| Crystal | Case | Theory | Remark | Activation energy from the adsorbed state [eV] | Saddle-point energy relative to the separated reactants [eV] | Barrier for the back reaction of the adsorbed products [eV] |
|---|---|---|---|---|---|---|
| α-cristobalite SiO2(101) with 4.9 single silanols per nm² | reaction O-Hf(NEtMe)3* + Me2NNH2 → O-Hf(NEtMe)2(NHNMe2)* + HNEtMe (co-reactant's ligand exchange; following O-H* + Hf(NEtMe)4 → O-Hf(NEtMe)3* + HNEtMe; the grafted Hf is bonded to one O and one OH of the surface), 1.63 nm² cell | HSE06-D3(BJ)//r²SCAN+rVV10 | r2SCAN+rVV10 missed its lab check on barriers; a higher saddle may lie on the way; a lower path may exist | 1.48 | 0.41 | 0.56 |